Crystal  Case  Theory  Remark  Result
Si dangling bond (backed by two Ge and one O) with added O near the interface of HfO2/SiO2 on Si0.75Ge0.25(001) strained to Si  0.4 Å into the Si0.75Ge0.25 from interface 4, lower (001) face of Si0.75Ge0.25 against SiO2  DFT (r2SCAN)  one site in one model; the site was built around H, so may be tight; a lower structure may be missing; not checked against measurements  detachment energy of oxygen as a free atom, with the charge state staying at 0 6.13 eV
regular Si-Si bond with added O near the interface of nitrided SiO2 on Si(001)  1.2 angstroms inside the silicon from interface 1  DFT (r2SCAN)  one site in one model; not checked against measurements  detachment energy of oxygen as a free atom, with the charge state staying at 0 7.33 eV; oxygen binding energy referenced to the free atom for a Fermi level at the silicon valence band edge (positive when bound) 7.33 eV; BE relative to gas-phase atomic O (EF = (EC + EV)/2 of Si, positive = favorable binding) 7.33 eV; O binding energy with respect to the isolated atom, Fermi energy at the conduction-band edge of Si (positive if binding is favourable) 7.33 eV